We ran r²SCAN+rVV10 on Fe_6/CoSi₂(111) (bare, Si-Co-Si-terminated) (lowest in energy among the heaped or upright isomers) and found that its shortest Fe-Fe distance within the cluster is 2.37 Å, its shortest distance to a surface Si atom is 2.33 Å, its net Bader charge on the cluster is 0.98 e, its net Hirshfeld spin moment on the cluster is 16.2 μB and its adhesion energy against the free cluster frozen in this shape (positive if bound) is 15.91 eV.

When a 6-atom Fe cluster on the β-Si₃N₄(101̄0) surface with NH₂ and NH groups at 4.5 and 4.5 per nm², respectively (energetically best arrangement flat on the substrate) is calculated with r²SCAN+rVV10 (remark: the flat form isn't level), the shortest Fe-Fe distance within the cluster is 2.27 Å, the shortest distance to a surface N atom is 2.11 Å, the net Bader charge on the cluster is 0.12 e, the net Hirshfeld spin moment on the cluster is 19.7 μB and the adhesion energy against the free cluster frozen in this shape (positive if bound) is 3.07 eV.